DFT results

Calculations on InCa in No. 221 with r²SCAN yield a centroid of the Ca-projected phonon DOS of 154 cm^-1 and a centroid of the In-projected phonon DOS of 74 cm^-1.
With r²SCAN, we obtain for MnV2Se4 in C2/m (at 300 K) a κ$_{ph}$ of 4.3 W/(m·K), an isotope-pure lattice thermal conductivity (LTC) of 4.4 W/(m·K), a lattice thermal conductivity at a grain size of 100 nm of 3.2 W/(m·K), a lattice thermal diffusivity α$_{L}$ of 2.2 mm²/s, a ρc_v of 1.94 MJ/(m³ K) and a heat-capacity-weighted phonon–phonon linewidth in per cent of frequency of 1.3.